DFT results

Within SevenNet-l3i5+D3(BJ) (machine-learned potential), BiSbAlS4Cl (Cm) is found to have a shear modulus (Hill average) of 22.82 GPa, a Young's modulus (Hill average) of 57.39 GPa, a Poisson's ratio (Hill average) of 0.258, a longitudinal speed of sound in a polycrystal of 3.714 km/s, a transverse speed of sound in a polycrystal of 2.122 km/s and an elastic Debye temperature of 253.0 K.
NaAg2BiBr4Cl2 (P1) was studied in GGA-PBEsol, where its shear modulus (Hill average) equals 5.68 GPa, its Young's modulus (Hill average) equals 15.92 GPa, its highest zone-centre vibration of the computed cell equals 211.6 cm⁻¹, its energy of mixing from NaAg2BiBr6 and NaAg2BiCl6 in the R3 structure equals 0.570 meV/atom, its Poisson's ratio (Hill average) equals 0.401 and its longitudinal speed of sound in a polycrystal equals 2.629 km/s.
Within SevenNet-l3i5 (machine-learned potential), Au2Cu3In (P-6m2) is found to have a shear modulus (Hill average) of 11.76 GPa, a Young's modulus (Hill average) of 34.08 GPa, an elastic constant C11 of 125.8 GPa, an elastic constant C12 of 113.9 GPa, an elastic constant C13 of 95.30 GPa and an elastic constant C33 of 150.6 GPa.
the zirconium titanium copper oxide ZrTi2CuO (I4/mcm) was studied in SevenNet-l3i5 (machine-learned potential), where its shear modulus (Hill average) equals 44.19 GPa, its Young's modulus (Hill average) equals 120.6 GPa, its elastic constant C11 equals 233.1 GPa, its elastic constant C12 equals 107.9 GPa, its elastic constant C13 equals 111.7 GPa and its elastic constant C33 equals 206.2 GPa.
Within PET-OMat-S (machine-learned potential), the nickel hafnium arsenide Ni2HfAs2 (P-3m1) is found to have a shear modulus (Hill average) of 17.49 GPa, a Young's modulus (Hill average) of 50.35 GPa, an elastic constant C11 of 218.5 GPa, an elastic constant C12 of 112.4 GPa, an elastic constant C13 of 97.69 GPa and an elastic constant C33 of 194.4 GPa.
Within MACE-MPA-0 (machine-learned potential), BaAgO2 (Cmmm) is found to have a shear modulus (Hill average) of 26.43 GPa, a Young's modulus (Hill average) of 69.86 GPa, a Poisson's ratio (Hill average) of 0.322, a longitudinal speed of sound in a polycrystal of 4.021 km/s, a transverse speed of sound in a polycrystal of 2.062 km/s and an elastic Debye temperature of 259.9 K.
Within GGA-PBEsol, the aluminum indium vanadium oxide AlInV2O8 (C2/m) is found to have a shear modulus (Hill average) of 54.59 GPa, a Young's modulus (Hill average) of 137.8 GPa, a highest zone-centre vibration of the computed cell of 965.5 cm⁻¹, an energy of mixing from InVO4 and AlVO4 in the Cmcm structure of -4.376 meV/atom, a Poisson's ratio (Hill average) of 0.263 and a longitudinal speed of sound in a polycrystal of 6.326 km/s.
Within MACE-MPA-0 (machine-learned potential), intermetallic BaLa2Ir (R3m) is found to have a shear modulus (Hill average) of 10.84 GPa, a Young's modulus (Hill average) of 27.97 GPa, an elastic constant C11 of 47.89 GPa, an elastic constant C12 of 20.31 GPa, an elastic constant C13 of 10.71 GPa and an elastic constant C33 of 29.40 GPa.
Bi4 Ge2 Hg1 Zn1 (I-4) was studied in SevenNet-l3i5 (machine-learned potential), where its shear modulus (Hill average) equals 5.25 GPa, its Young's modulus (Hill average) equals 15.00 GPa, its elastic constant C11 equals 41.05 GPa, its elastic constant C12 equals 33.92 GPa, its elastic constant C13 equals 31.48 GPa and its elastic constant C33 equals 39.47 GPa.
Mg4Ta2O9 (P63/m) was studied in GGA-PBEsol, where its shear modulus (Hill average) equals 66.07 GPa, its Young's modulus (Hill average) equals 169.0 GPa, its elastic constant C11 equals 272.5 GPa, its elastic constant C12 equals 114.5 GPa and its elastic constant C13 equals 58.73 GPa.
Within SevenNet-l3i5 (machine-learned potential), S1 Se3 Te1 Zn5 (R3m) is found to have a shear modulus (Hill average) of 18.90 GPa, a Young's modulus (Hill average) of 50.94 GPa, an elastic constant C11 of 85.71 GPa, an elastic constant C12 of 43.10 GPa, an elastic constant C13 of 36.80 GPa and an elastic constant C33 of 97.29 GPa.
As1 Cd1 Ga1 Te1 (R3m) was studied in MACE-MPA-0 (machine-learned potential), where its shear modulus (Hill average) equals 18.74 GPa, its Young's modulus (Hill average) equals 49.14 GPa, its elastic constant C11 equals 66.10 GPa, its elastic constant C12 equals 26.44 GPa, its elastic constant C13 equals 28.93 GPa and its elastic constant C33 equals 96.09 GPa.
intermetallic Sr2Cu (Pnnm) was studied in MACE-MPA-0 (machine-learned potential), where its shear modulus (Hill average) equals 9.25 GPa, its Young's modulus (Hill average) equals 23.82 GPa, its Poisson's ratio (Hill average) equals 0.287, its longitudinal speed of sound in a polycrystal equals 3.085 km/s, its transverse speed of sound in a polycrystal equals 1.685 km/s and its elastic Debye temperature equals 162.8 K.
Within LDA, In2BiSbS4 (P2/m) is found to have a shear modulus (Hill average) of 25.61 GPa, a Young's modulus (Hill average) of 65.86 GPa, a Poisson's ratio (Hill average) of 0.286, a longitudinal speed of sound in a polycrystal of 3.746 km/s, a transverse speed of sound in a polycrystal of 2.051 km/s and an elastic Debye temperature of 237.8 K.
Within PET-OMAD-S (machine-learned potential), the niobium vanadium sulfide NbV2S3 (R32) is found to have a shear modulus (Hill average) of 99.81 GPa, a Young's modulus (Hill average) of 250.9 GPa, a highest zone-centre vibration of the computed cell of 410.4 cm⁻¹, an energy of mixing from NbS and VS in the P-6m2 structure of 30.33 meV/atom, a Poisson's ratio (Hill average) of 0.257 and a longitudinal speed of sound in a polycrystal of 7.186 km/s.
Within PET-MAD-S 1.6 (machine-learned potential), intermetallic La4Zr4BiPb3 (I4mm) is found to have a shear modulus (Hill average) of 29.50 GPa, a Young's modulus (Hill average) of 76.48 GPa, a highest zone-centre vibration of the computed cell of 177.2 cm⁻¹, an energy of mixing from LaZrBi and LaZrPb in the P4/nmm structure of -1.193 meV/atom, a Poisson's ratio (Hill average) of 0.296 and a longitudinal speed of sound in a polycrystal of 3.522 km/s.
C2 N2 Se2 Sr1 (C2/c) was studied in PET-OMat-S (machine-learned potential), where its shear modulus (Hill average) equals 18.64 GPa, its Young's modulus (Hill average) equals 44.47 GPa, its Poisson's ratio (Hill average) equals 0.193, its longitudinal speed of sound in a polycrystal equals 3.878 km/s, its transverse speed of sound in a polycrystal equals 2.392 km/s and its elastic Debye temperature equals 281.8 K.
Within PET-OMat-S (machine-learned potential), the niobium titanium silicide NbTiSi (P-62m) is found to have a shear modulus (Hill average) of 90.56 GPa, a Young's modulus (Hill average) of 229.3 GPa, an elastic constant C11 of 290.1 GPa, an elastic constant C12 of 97.44 GPa, an elastic constant C13 of 119.2 GPa and an elastic constant C33 of 224.5 GPa.
Ga4As3Bi (P-43m) was studied in PET-OMAD-S (machine-learned potential), where its shear modulus (Hill average) equals 30.85 GPa, its Young's modulus (Hill average) equals 77.91 GPa, its elastic constant C11 equals 82.97 GPa, its elastic constant C12 equals 40.55 GPa, its elastic constant C44 equals 39.67 GPa and its Poisson's ratio (Hill average) equals 0.263.
As4 Ge2 Hg1 Mg1 (I-4) was studied in PET-OMat-S (machine-learned potential), where its shear modulus (Hill average) equals 24.93 GPa, its Young's modulus (Hill average) equals 64.19 GPa, its elastic constant C11 equals 75.14 GPa, its elastic constant C12 equals 39.72 GPa, its elastic constant C13 equals 39.05 GPa and its elastic constant C33 equals 67.65 GPa.
intermetallic Pd5PtCu2 (I4/mmm) was studied in EAM (force field), where its shear modulus (Hill average) equals 57.61 GPa, its Young's modulus (Hill average) equals 156.0 GPa, its highest zone-centre vibration of the computed cell equals 239.7 cm⁻¹, its energy of mixing from Pd3Cu and Pt3Cu in the Pm-3m structure equals 26.87 meV/atom, its Poisson's ratio (Hill average) equals 0.354 and its longitudinal speed of sound in a polycrystal equals 4.477 km/s.
Within MACE-MPA-0+D3(BJ) (machine-learned potential), AgAuAlAsS4 (P1) is found to have a shear modulus (Hill average) of 13.78 GPa, a Young's modulus (Hill average) of 37.26 GPa, a highest zone-centre vibration of the computed cell of 476.2 cm⁻¹, a Poisson's ratio (Hill average) of 0.352, a longitudinal speed of sound in a polycrystal of 3.364 km/s and a transverse speed of sound in a polycrystal of 1.609 km/s.
CaPdAuGa (R3m) was studied in PET-OMAD-S (machine-learned potential), where its shear modulus (Hill average) equals 24.53 GPa, its Young's modulus (Hill average) equals 64.36 GPa, its elastic constant C11 equals 128.0 GPa, its elastic constant C12 equals 70.37 GPa, its elastic constant C13 equals 29.54 GPa and its elastic constant C33 equals 58.93 GPa.
the scandium indium cadmium selenide ScInCdSe3 (Cmcm) was studied in GGA-PBEsol, where its shear modulus (Hill average) equals 16.32 GPa, its Young's modulus (Hill average) equals 41.97 GPa, its Poisson's ratio (Hill average) equals 0.286, its longitudinal speed of sound in a polycrystal equals 3.084 km/s and its transverse speed of sound in a polycrystal equals 1.689 km/s.
Within HSE, intermetallic BaSr2Mg (Fm-3m) is found to have a shear modulus (Hill average) of 8.53 GPa, a Young's modulus (Hill average) of 20.94 GPa, an elastic constant C11 of 18.81 GPa, an elastic constant C12 of 9.81 GPa, an elastic constant C44 of 13.06 GPa and a Poisson's ratio (Hill average) of 0.228.
the manganese nickel copper nitride MnNi2CuN (P4/mmm) was studied in MACE-MPA-0 (machine-learned potential) (remark: not the ground state), where its shear modulus (Hill average) equals 82.34 GPa, its Young's modulus (Hill average) equals 213.3 GPa, its elastic constant C11 equals 313.5 GPa, its elastic constant C12 equals 127.9 GPa, its elastic constant C13 equals 97.90 GPa and its elastic constant C33 equals 293.1 GPa.
Mn2FeSn (F-43m) was studied in PET-OMat-S (machine-learned potential), where its shear modulus (Hill average) equals 54.00 GPa, its Young's modulus (Hill average) equals 140.0 GPa, its elastic constant C11 equals 147.8 GPa, its elastic constant C12 equals 97.53 GPa, its elastic constant C44 equals 89.51 GPa and its Poisson's ratio (Hill average) equals 0.296.
B1 Ca1 N2 Na1 (I-4m2) was studied in GGA-PBEsol, where its shear modulus (Hill average) equals 9.80 GPa, its Young's modulus (Hill average) equals 27.81 GPa, its elastic constant C11 equals 82.10 GPa, its elastic constant C12 equals 55.61 GPa and its elastic constant C13 equals 43.58 GPa.
Within rVV10, Br2 O2 Pb2 Sr1 (C2/m) is found to have a shear modulus (Hill average) of 11.59 GPa, a Young's modulus (Hill average) of 30.44 GPa and a Poisson's ratio (Hill average) of 0.313.
Rb3At2IBr3Cl3 (Cm) was studied in PET-MAD-S 1.6+D3(BJ) (machine-learned potential), where its shear modulus (Hill average) equals 4.49 GPa, its Young's modulus (Hill average) equals 12.13 GPa, its Poisson's ratio (Hill average) equals 0.350, its longitudinal speed of sound in a polycrystal equals 2.087 km/s, its transverse speed of sound in a polycrystal equals 1.001 km/s and its elastic Debye temperature equals 102.0 K.
the calcium lanthanum tin nitride CaLa2SnN (P4/mmm) was studied in PET-MAD-S 1.6 (machine-learned potential), where its shear modulus (Hill average) equals 45.35 GPa, its Young's modulus (Hill average) equals 112.7 GPa, its elastic constant C11 equals 138.8 GPa, its elastic constant C12 equals 45.11 GPa, its elastic constant C13 equals 45.29 GPa and its elastic constant C33 equals 112.4 GPa.
Within PET-OMAD-S (machine-learned potential), S3 Se1 Sr6 Te2 (C2) is found to have a shear modulus (Hill average) of 26.94 GPa, a Young's modulus (Hill average) of 66.37 GPa, a highest zone-centre vibration of the computed cell of 223.0 cm⁻¹, an energy of mixing from Sr6S5Se and Sr6Te5Se in the C2/m structure of 33.46 meV/atom, a Poisson's ratio (Hill average) of 0.232 and a longitudinal speed of sound in a polycrystal of 4.197 km/s.